Computed values

Within r2SCAN on r2SCAN+rVV10 geometries, Y substituting for Hf at the 180° domain wall on (010) in ferroelectric orthorhombic (Pca2_1) HfO2 (polar layers in register with the tetragonal pattern kept, -2% biaxial strain normal to the polar axis, -1 charge state, defect at non-polar parent-cell coordinates (0, 0, 0), one defect per 52 Å² wall area) (remark: not checked against measurements; uncorrected for its images' field, which can attract the wall) is found to have an abs(E_domain 1 − E_domain 2) of the defect of 0.001 eV.

Within HSE06 on r2SCAN+rVV10 geometries, a proton bound to O at the head-to-tail 90° domain wall on (011) in polar orthorhombic (Pca21) Hf0.5Zr0.5O2 (a twin that exchanges b and c, by the operation (a,c,b), cations ordered in planes that alternate along a, charge +1, defect at (0.25, 0.75, 0.75) of the non-polar parent's cell, 3-fold O site, one defect per 75 Å² of wall) (remark: not checked against measurements; the periodic cell distorts the wall's potential step; uncorrected for its images' field, which can attract the wall) is found to have an abs(E_domain 1 − E_domain 2) of the defect of 0.001 eV.

Si substituting for Hf at the 180° domain wall on (010) in ferroelectric orthorhombic (Pca2_1) HfO2 (polar layers in register with the tetragonal pattern kept, -2% biaxial strain normal to the polar axis, 0 charge state, defect at non-polar parent-cell coordinates (0, 0, 0), one defect per 52 Å² wall area) was studied in PBEsol on r2SCAN+rVV10 geometries (remark: not checked against measurements), where its abs(E_domain 1 − E_domain 2) of the defect equals 0.001 eV.